Calculated properties

aqueous Si–Ge oxidation reaction between H₂O₂ and the Si(GeH₃)(SiH₃)(OH)–GeH₃ molecular cluster model of SiGe, 3 more waters included explicitly, 1 mol dm⁻³ etchant, oxidation proceeds stepwise by B3LYP-D4/C-PCM (remark: this method missed its lab check; ωB97M-V's barriers for Ge and SiGe are far above those from measured etch rates) => increase in Gibbs energy at 25 °C across the pair of points setting the barrier in ωB97M-V 94.9 kJ/mol
the gas-phase protolysis RuCl2(CO)3 + HCOOH → Ru(HCOO)Cl(CO)3 + HCl by ωB97M-V//ωB97X-D3(BJ) (remark: this method missed its lab check on transition metals' reaction enthalpies) => heat of reaction ΔH at 298 K -47.8 kJ/mol, ΔG of reaction at 100 °C and 1 bar -31.6 kJ/mol, ΔG of reaction at 200 °C and 1 bar -27.7 kJ/mol, ΔG of reaction at 300 °C and 1 bar -24.0 kJ/mol, ΔG of reaction at 400 °C and 1 bar -20.4 kJ/mol
Na-Y codoped zincblende ZnO with 8.33% and 8.33% of the cations replaced, respectively, fully relaxed, single Zn₄₀Na₄Y₄O₄₈ SQS by HSE06 on r²SCAN+rVV10 geometries (remark: not checked against measurements) => valence band top measured from that of the wurtzite phase, using anion alignment -0.08 eV, CBM offset from the wurtzite phase with alignment at the anions -0.10 eV
bixbyite diindium trioxide in Ia3̄, defect pair of Mg replacing In and a vacant In site, In sites: CN = 6 to O, d_avg = 2.18 Å, and CN = 6 to O, d_avg = 2.19 Å, M = 4 μB (q = +2), 3 μB (q = +1) by DFT-r2SCAN (remark: the same atoms are lower as another defect; one charge would lose its carrier to a band; such energies were too low in their lab check) => vertical PL energy, conduction band electron captured by the defect at q = +2 1.42 eV